Crystal  Symmetry  Case  Functional  Remark  ³¹P isotropic hyperfine interaction a_iso [MHz]  b(³¹P) (A∥ = a + 2b) [MHz]
GaP  -  Os replacing Ga, charge 0, spin 1/2, about C3v symmetry, nucleus: P with 1 Os at 2.27 Å and 3 Ga at 2.37 to 2.40 Å, 2.27 Å from the atom with the most spin, mean of 3 alike  DD-PBE0 on HSE06 geometries  the isotropic part lacks core polarization  -16.6  5.74
zinc-blende InP  F-43m  Na on In's site, charge -1, spin 1/2, about C3v symmetry, nucleus: P with 4 In at 2.56 Å, 3.86 Å from the atom with the most spin, mean of 3 alike  DD-PBE0 on HSE06 geometries  the isotropic part lacks core polarization  21.9  19.8